At the r2SCAN+SOC level, ordered Ta$_{0.6}$Nb$_{0.4}$W in P2/m, monoclinic shows a density of states within about 0.4 eV of the Fermi energy of 0.771 states/eV per atom.